Simulation summary

r2SCAN on HSE06 geometries run on diamond cubic Si (Fd-3m), Ni on Si's site, charge -1, spin 1/2, about Cs symmetry, nucleus: Si with 1 Ni at 2.23 Å and 3 Si at 2.31 to 2.40 Å, 2.23 Å from the atom with the most spin (remark: not the lowest state that a search found; the ground state is unsure) finished: ∫(ρ↑ − ρ↓) dV over the atom's Voronoi cell = -0.003 electrons